First-principles data

When the dissociation of adsorbed CH2C(C)C(C)CH2O into adsorbed CH2C(C)C(C)CH2 and O on Ru(0001) is calculated with harmonic transition-state theory on RPBE//rev-vdW-DF2, the log10 k_f(200 °C) in s⁻¹ is 8.6, the log10 k_f(300 °C) in s⁻¹ is 9.4, the log10 k_f(400 °C) in s⁻¹ is 10.0 and the lg(k_rev/s⁻¹) at 300 °C, site-normalised, unit coverages is -1.3.